Relaxed structures from a DFT study of P on B's site at the As core of the 30° Shockley partial in BAs (F-43m)

They can include metastable forms and reference structures, such as a clean host or a free molecule. Learned potentials proposed many of the starting structures, and made any amorphous part.

The defect in the dipole's cell (As288B287P, charge +1, net moment 1 μB), relaxed in r2SCAN:
576
Lattice="18.0959 -16.6167 0.8433 17.1672 16.6167 -0.6945 0 0 13.5337" pbc="T T T"
As 10.564 7.972 -0.26
B 10.589 5.871 -0.221
B 12.542 8.644 -0.163
B 24.259 8.638 -0.212
As 12.666 2.398 -0.051
As 14.54 5.179 -0.104
As 20.403 5.178 -0.09
B 16.494 5.868 -0.086
B 22.34 5.876 -0.136
As 16.47 7.939 -0.101
As 22.32 7.937 -0.147
B 18.425 8.625 -0.099
As 12.549 10.726 -0.145
As 18.426 10.695 -0.077
B 14.527 11.401 -0.084
B 20.378 11.38 -0.097
As 18.519 2.413 -0.013
B 14.605 3.107 -0.043
B 20.451 3.11 -0.043
As 20.398 13.449 -0.043
As 14.571 13.475 -0.019
B 16.546 14.167 0.005
As 16.672 -0.353 0.096
B 12.816 0.327 0.094
B 18.599 0.342 0.072
B 22.656 -2.406 0.224
As 10.925 -0.401 0.172
B 10.946 -2.482 0.263
As 24.706 -5.845 0.378
B 9.051 -5.3 0.402
As 9.054 -3.278 0.399
As 26.687 -3.015 0.422
As 7.091 -5.936 0.498
B 26.681 -5.128 0.472
B 5.172 -2.485 0.607
As 5.212 -0.389 0.742
B 28.708 -2.374 0.774
B 3.331 0.346 0.82
As 34.768 -0.356 0.966
B 32.853 0.353 1.014
As 3.503 2.433 0.995
B 5.497 3.112 1.051
As 5.579 5.194 1.134
As 28.852 -0.294 1.153
B 29.111 3.185 1.293
As 29.136 5.234 1.321
B 7.563 5.879 1.336
B 25.253 5.912 1.443
B 9.568 8.668 1.397
As 27.179 2.523 1.486
As 11.593 5.176 1.52
As 23.324 5.194 1.542
As 13.528 7.951 1.547
As 25.24 7.96 1.45
As 21.439 2.421 1.649
B 11.743 3.101 1.644
B 23.363 3.128 1.584
As 17.479 5.176 1.617
B 13.551 5.874 1.569
B 19.424 5.866 1.603
As 19.401 7.933 1.589
B 15.492 8.634 1.587
B 21.347 8.621 1.558
As 15.497 10.708 1.609
As 21.344 10.683 1.575
B 17.46 11.394 1.625
B 21.536 0.35 1.731
As 9.89 2.29 1.745
As 15.597 2.411 1.679
B 17.535 3.106 1.668
As 17.496 13.467 1.685
B 19.454 14.16 1.675
As 15.783 -14.173 1.849
B 17.738 -13.472 1.837
As 8.104 -0.554 1.755
As 13.764 -0.366 1.819
As 19.605 -0.348 1.766
As 25.398 -0.293 1.753
B 15.691 0.34 1.781
As 17.789 -11.401 1.9
B 19.751 -10.71 1.915
As 19.773 -8.635 1.944
B 15.863 -7.944 1.943
As 15.851 -5.877 1.935
B 17.796 -5.184 1.922
As 17.755 -3.114 1.877
B 13.845 -2.437 1.895
B 19.699 -2.419 1.872
B 9.957 0.253 1.868
B 13.911 -10.698 1.955
As 13.918 -8.637 1.975
B 21.737 -7.946 1.986
As 21.734 -5.867 1.971
B 11.948 -5.216 1.994
B 23.697 -5.169 2.035
As 11.921 -3.151 1.96
As 23.666 -3.089 1.966
B 25.62 -2.356 2.022
As 25.687 -8.635 2.145
B 10.023 -7.98 2.077
As 10.016 -5.931 2.086
B 8.075 -2.564 2.082
As 27.678 -5.848 2.21
B 6.121 -5.255 2.213
As 6.134 -3.203 2.25
B 27.166 0.571 2.173
B 29.666 -5.19 2.378
B 6.347 0.317 2.397
As 29.706 -3.11 2.45
B 31.709 -2.439 2.525
As 2.376 -0.363 2.496
B 0.459 0.35 2.545
As 31.901 -0.354 2.692
As 6.572 2.384 2.715
B 30.025 0.35 2.773
As 30.076 2.453 2.925
B 28.167 5.923 3.034
B 8.614 3.022 3.136
B 26.207 3.287 3.138
As 8.594 5.138 3.057
As 26.207 5.29 3.132
As 10.559 7.957 3.124
B 10.567 5.859 3.163
B 22.347 5.874 3.246
As 22.324 7.936 3.236
B 12.534 8.641 3.222
B 24.268 8.626 3.172
As 12.545 10.726 3.242
As 24.327 2.458 3.279
B 20.459 3.108 3.341
As 14.544 5.179 3.286
As 20.408 5.177 3.293
B 16.495 5.869 3.3
As 16.472 7.941 3.283
B 18.427 8.628 3.285
As 18.431 10.699 3.305
B 14.522 11.401 3.304
B 20.385 11.386 3.285
As 20.417 13.458 3.335
B 24.362 0.368 3.392
As 12.698 2.4 3.369
As 18.526 2.414 3.372
B 14.628 3.106 3.365
As 14.563 13.476 3.372
B 16.537 14.167 3.394
As 18.686 -14.176 3.518
B 20.657 -13.475 3.541
As 16.691 -0.353 3.478
As 22.479 -0.335 3.462
B 12.767 0.324 3.506
B 18.622 0.343 3.452
B 14.842 -13.464 3.569
As 14.875 -11.396 3.625
As 20.723 -11.402 3.606
B 16.824 -10.705 3.603
As 16.838 -8.635 3.63
B 18.792 -7.944 3.632
As 18.782 -5.873 3.623
B 14.87 -5.191 3.628
B 20.736 -5.183 3.644
As 14.833 -3.124 3.588
As 20.695 -3.111 3.59
B 16.767 -2.424 3.558
B 22.641 -2.405 3.612
As 10.845 -0.433 3.602
B 22.703 -10.721 3.666
As 11.003 -8.65 3.744
As 22.727 -8.636 3.693
B 12.944 -7.952 3.68
As 12.933 -5.892 3.674
B 10.942 -2.484 3.666
B 24.698 -7.941 3.802
As 24.71 -5.846 3.763
B 9.028 -5.24 3.792
As 9.02 -3.173 3.795
As 26.702 -3.029 3.799
As 7.09 -5.935 3.883
B 26.688 -5.134 3.854
B 5.207 -2.477 3.984
B 27.228 0.566 3.997
B 28.735 -2.391 4.136
As 5.342 -0.39 4.09
B 3.413 0.342 4.17
As 34.743 -0.356 4.375
As 28.985 -0.318 4.414
B 32.823 0.352 4.427
As 3.559 2.429 4.359
B 5.566 3.109 4.415
As 5.598 5.189 4.517
B 29.129 3.194 4.642
As 27.211 2.515 4.716
As 29.142 5.239 4.694
B 7.583 5.854 4.694
B 9.566 8.665 4.778
As 9.644 2.349 4.929
As 11.57 5.166 4.894
As 23.321 5.196 4.934
B 25.251 5.915 4.856
As 13.522 7.944 4.929
As 25.24 7.961 4.854
B 21.345 8.619 4.94
As 25.526 -0.279 5.013
As 21.436 2.422 5.043
B 11.619 3.084 4.98
B 23.357 3.13 4.976
As 17.481 5.176 5.001
B 13.537 5.865 4.952
B 19.425 5.866 4.985
As 19.4 7.932 4.972
B 15.488 8.629 4.969
As 15.498 10.704 4.991
As 21.34 10.679 4.96
B 17.462 11.392 5.007
B 21.517 0.35 5.141
As 15.611 2.412 5.07
B 17.544 3.106 5.058
As 17.502 13.465 5.063
B 19.462 14.161 5.05
As 15.776 -14.173 5.24
B 17.734 -13.472 5.226
As 13.783 -0.367 5.189
As 19.594 -0.349 5.17
B 15.704 0.34 5.155
As 17.788 -11.4 5.285
B 13.914 -10.694 5.334
B 19.752 -10.707 5.299
As 19.774 -8.632 5.327
B 15.863 -7.942 5.327
As 15.85 -5.876 5.32
B 17.795 -5.183 5.307
As 11.928 -3.159 5.343
As 17.754 -3.114 5.263
As 23.68 -3.077 5.344
B 13.85 -2.438 5.276
B 19.696 -2.42 5.26
B 9.808 0.29 5.267
As 13.919 -8.635 5.359
B 21.739 -7.944 5.369
As 21.739 -5.863 5.354
B 11.952 -5.221 5.377
B 23.704 -5.161 5.417
B 25.645 -2.343 5.386
As 25.696 -8.659 5.52
B 10.023 -7.982 5.451
As 10.019 -5.935 5.452
As 27.675 -5.85 5.596
B 6.114 -5.261 5.6
As 6.116 -3.212 5.647
B 8.045 -2.565 5.55
B 29.658 -5.186 5.767
As 29.692 -3.101 5.845
B 6.235 0.335 5.841
B 31.689 -2.433 5.916
As 8.037 -0.562 5.915
As 2.41 -0.362 5.851
B 0.492 0.35 5.906
As 31.801 -0.342 6.106
As 6.526 2.398 6.135
B 29.853 0.384 6.195
As 30.024 2.466 6.313
As 8.575 5.142 6.441
B 28.172 5.91 6.416
B 8.563 3.036 6.496
B 26.269 3.117 6.51
As 26.242 5.2 6.508
B 10.555 5.855 6.542
As 10.555 7.952 6.504
B 22.341 5.876 6.631
As 22.32 7.936 6.62
B 12.531 8.637 6.602
B 24.26 8.636 6.555
As 12.546 10.721 6.621
B 24.514 0.381 6.74
As 12.643 2.402 6.712
As 24.35 2.441 6.655
B 14.592 3.107 6.729
B 20.454 3.111 6.728
As 14.536 5.179 6.664
As 20.404 5.178 6.678
B 16.491 5.867 6.682
As 16.469 7.938 6.666
B 18.424 8.625 6.669
As 18.426 10.695 6.689
B 14.524 11.398 6.682
B 20.378 11.381 6.669
As 14.569 13.473 6.747
As 20.4 13.451 6.721
As 22.561 -0.335 6.822
B 18.601 0.342 6.842
As 18.523 2.413 6.76
B 16.544 14.166 6.769
As 18.704 -14.176 6.889
B 20.68 -13.477 6.904
B 16.762 -2.425 6.944
As 10.913 -0.391 6.937
As 16.674 -0.354 6.867
B 12.807 0.331 6.86
B 14.814 -13.47 6.954
As 14.866 -11.399 7.008
As 20.73 -11.403 6.983
B 16.818 -10.706 6.985
B 22.707 -10.723 7.042
As 16.837 -8.635 7.012
B 18.791 -7.942 7.014
As 18.784 -5.871 7.005
B 14.866 -5.192 7.014
B 20.74 -5.179 7.025
As 14.828 -3.124 6.974
As 20.702 -3.106 6.97
B 10.943 -2.476 7.034
B 22.655 -2.405 6.991
As 10.998 -8.651 7.129
As 22.729 -8.638 7.073
B 12.941 -7.956 7.065
As 12.928 -5.896 7.061
As 24.709 -5.85 7.143
B 24.703 -7.949 7.174
B 9.052 -5.304 7.17
B 26.682 -5.129 7.238
As 9.054 -3.284 7.168
As 26.687 -3.016 7.188
As 7.091 -5.939 7.264
B 5.174 -2.477 7.369
B 28.707 -2.374 7.54
As 5.22 -0.374 7.494
B 3.336 0.351 7.581
As 34.766 -0.357 7.728
B 32.852 0.353 7.778
As 3.528 2.435 7.75
B 5.535 3.117 7.813
As 28.852 -0.295 7.92
As 5.585 5.195 7.905
B 29.11 3.185 8.059
As 29.136 5.234 8.088
B 7.571 5.861 8.075
B 25.253 5.912 8.21
As 25.24 7.96 8.218
B 9.565 8.664 8.157
As 9.646 2.363 8.277
As 27.179 2.523 8.253
As 11.568 5.172 8.27
As 23.324 5.194 8.309
B 13.535 5.868 8.334
As 13.52 7.946 8.311
B 21.345 8.62 8.324
As 21.341 10.681 8.341
As 15.586 2.412 8.443
As 21.442 2.422 8.418
B 11.61 3.094 8.353
B 17.529 3.105 8.436
B 23.364 3.128 8.352
As 17.477 5.175 8.383
B 19.422 5.865 8.37
As 19.399 7.932 8.356
B 15.486 8.63 8.353
As 15.494 10.705 8.375
B 17.457 11.392 8.391
As 17.494 13.465 8.45
B 19.451 14.158 8.437
As 8.088 -0.566 8.514
As 19.607 -0.349 8.534
As 25.398 -0.293 8.52
B 15.686 0.341 8.548
B 21.537 0.35 8.499
As 15.778 -14.173 8.609
B 17.73 -13.471 8.591
As 17.756 -3.114 8.645
B 19.7 -2.42 8.64
As 13.756 -0.363 8.583
B 9.9 0.309 8.591
As 17.787 -11.4 8.662
B 13.911 -10.699 8.722
B 19.749 -10.706 8.674
As 13.918 -8.638 8.743
As 19.772 -8.632 8.707
B 15.863 -7.944 8.71
B 21.736 -7.943 8.747
As 15.851 -5.878 8.703
As 21.734 -5.866 8.735
B 17.797 -5.184 8.689
As 11.918 -3.148 8.725
As 23.667 -3.089 8.731
B 13.842 -2.435 8.662
B 10.023 -7.98 8.846
B 11.947 -5.214 8.762
B 23.697 -5.168 8.798
B 8.066 -2.571 8.849
B 25.62 -2.356 8.788
As 25.691 -8.655 8.901
As 10.016 -5.931 8.855
B 27.167 0.571 8.94
As 27.677 -5.852 8.975
B 6.118 -5.258 8.978
As 6.127 -3.208 9.012
B 29.665 -5.192 9.144
As 29.705 -3.112 9.216
B 6.332 0.31 9.164
B 31.709 -2.44 9.291
As 2.369 -0.366 9.253
B 0.454 0.349 9.305
As 31.901 -0.355 9.457
B 30.025 0.349 9.539
As 6.519 2.382 9.5
As 30.076 2.453 9.69
B 8.542 3.04 9.85
As 8.573 5.147 9.815
B 28.167 5.923 9.802
B 26.208 3.287 9.906
As 26.207 5.29 9.899
B 10.554 5.856 9.922
As 10.554 7.955 9.886
B 24.267 8.626 9.939
As 24.328 2.458 10.047
As 14.532 5.177 10.045
B 22.347 5.874 10.013
As 16.468 7.938 10.048
As 22.323 7.936 10.003
B 12.53 8.639 9.988
As 12.544 10.725 10.008
As 12.632 2.4 10.09
As 18.524 2.414 10.136
B 14.586 3.105 10.112
B 20.458 3.108 10.107
As 20.408 5.177 10.06
B 16.488 5.866 10.065
B 18.423 8.625 10.051
As 18.427 10.695 10.071
B 14.521 11.4 10.07
B 20.38 11.381 10.051
As 14.563 13.476 10.138
As 20.408 13.451 10.1
As 16.689 -0.352 10.242
As 22.479 -0.336 10.229
B 18.62 0.343 10.218
B 24.363 0.369 10.16
B 16.537 14.167 10.16
As 18.669 -14.176 10.267
B 14.842 -13.464 10.333
B 20.626 -13.471 10.272
B 16.766 -2.423 10.324
As 10.818 -0.403 10.331
B 12.748 0.33 10.263
As 14.875 -11.396 10.391
As 20.713 -11.399 10.364
B 16.824 -10.705 10.368
B 22.69 -10.709 10.419
As 16.838 -8.635 10.396
B 12.944 -7.952 10.447
B 18.792 -7.944 10.397
As 12.933 -5.892 10.44
As 18.782 -5.873 10.389
B 14.87 -5.191 10.395
B 20.736 -5.182 10.409
As 14.832 -3.123 10.353
As 20.696 -3.111 10.356
B 10.927 -2.467 10.419
B 22.642 -2.405 10.378
As 11.004 -8.651 10.512
As 22.721 -8.629 10.453
B 24.695 -7.939 10.549
As 24.709 -5.845 10.524
As 7.089 -5.934 10.649
B 9.026 -5.237 10.561
B 26.687 -5.134 10.617
As 9.012 -3.169 10.561
As 26.702 -3.029 10.565
B 5.195 -2.493 10.745
As 5.314 -0.414 10.84
B 27.229 0.566 10.764
B 28.736 -2.391 10.902
B 3.392 0.337 10.929
As 34.743 -0.356 11.14
As 3.476 2.43 11.094
B 5.432 3.126 11.113
As 28.986 -0.318 11.181
B 32.822 0.351 11.193
As 5.562 5.201 11.273
B 29.132 3.194 11.41
B 7.552 5.88 11.429
As 27.213 2.514 11.483
As 29.143 5.238 11.461
B 9.565 8.667 11.541
As 9.67 2.318 11.594
B 25.251 5.915 11.623
As 25.24 7.962 11.62
B 23.357 3.13 11.742
As 11.569 5.172 11.652
As 23.321 5.196 11.701
B 13.538 5.865 11.718
As 13.522 7.945 11.694
As 19.399 7.932 11.738
B 15.488 8.629 11.736
B 21.344 8.619 11.707
As 21.338 10.68 11.726
As 25.526 -0.279 11.78
As 15.595 2.412 11.82
As 21.435 2.422 11.808
B 11.624 3.094 11.751
B 17.534 3.106 11.815
As 17.479 5.176 11.764
B 19.424 5.865 11.751
As 15.498 10.703 11.757
B 17.461 11.391 11.774
As 17.5 13.464 11.831
B 19.46 14.158 11.818
As 13.775 -0.364 11.946
As 19.594 -0.349 11.935
B 15.698 0.341 11.916
B 21.517 0.35 11.907
As 15.774 -14.173 12.005
B 17.73 -13.472 11.987
As 17.753 -3.114 12.029
B 13.847 -2.435 12.038
B 19.696 -2.42 12.026
B 9.807 0.279 12.037
As 17.785 -11.4 12.05
B 13.915 -10.695 12.101
B 19.747 -10.706 12.063
As 13.92 -8.635 12.125
As 19.772 -8.632 12.093
B 15.864 -7.943 12.094
B 21.737 -7.941 12.133
As 15.851 -5.877 12.087
As 21.737 -5.862 12.12
B 11.949 -5.215 12.138
B 17.796 -5.184 12.074
As 11.923 -3.15 12.099
As 23.68 -3.078 12.11
B 10.023 -7.981 12.218
As 10.018 -5.933 12.218
B 23.703 -5.162 12.181
B 25.645 -2.344 12.152
As 25.683 -8.635 12.277
B 8.039 -2.553 12.319
As 27.674 -5.847 12.361
B 6.114 -5.26 12.367
As 6.112 -3.211 12.413
B 29.659 -5.185 12.533
As 29.693 -3.1 12.612
As 2.404 -0.365 12.62
B 6.181 0.296 12.589
B 31.69 -2.433 12.683
As 8.021 -0.542 12.691
B 0.488 0.349 12.674
As 6.235 2.354 12.796
As 31.803 -0.341 12.873
B 29.854 0.383 12.963
As 30.027 2.465 13.082
As 8.571 5.32 13.192
B 28.173 5.91 13.183
B 26.269 3.117 13.277
As 26.242 5.2 13.275
As 24.35 2.441 13.422
P 8.469 2.99 13.395
B 24.513 0.381 13.507
As 22.561 -0.336 13.589
As 18.69 -14.176 13.659
B 14.819 -13.47 13.724
B 20.656 -13.477 13.673
As 14.827 -3.123 13.737
As 20.702 -3.106 13.738
B 16.761 -2.424 13.709
As 14.867 -11.399 13.776
As 20.719 -11.403 13.751
B 16.82 -10.708 13.754
B 22.694 -10.718 13.81
As 16.837 -8.636 13.78
As 22.723 -8.633 13.84
B 12.941 -7.955 13.83
B 18.792 -7.944 13.783
As 12.927 -5.893 13.824
As 18.784 -5.872 13.773
B 14.866 -5.191 13.779
B 20.74 -5.18 13.793
As 10.998 -8.651 13.895
B 24.696 -7.943 13.943
